Within PET-OMAD-S+D3(BJ) (machine-learned potential), ordered SnS0.75Se1.25 (Cm) is found to have a lowest zone-centre optic mode frequency (negative when imaginary) of 38.66 cm⁻¹. Within DFT-PBEsol, ReMoS6 (P4/m) is found to have a length of lattice vector a of 5.949 Å, a c lattice constant of 4.561 Å, a D_calc of 4.881 g/cm³ and a ⟨d_NN⟩ of 2.199 Å.